compound & system & theory & remark & isotropic ¹³⁷Ba hyperfine coupling a [MHz] & anisotropic ¹³⁷Ba hyperfine parameter b (A∥ = a + 2b) [MHz] \\
\hline
baddeleyite-type HfO$_{2}$ & complex of a Nb substitutional on Hf and a Ba substitutional on Hf, charge 0, spin 1/2, about C1 symmetry, nucleus: Ba with 8 O at 2.41 to 3.27 Å, part of the defect, 4.42 Å from the atom with the most spin & hybrid DFT (HSE06) & this charge is never the stable one; the isotropic part lacks core polarization & 84.2 & 27.4 \\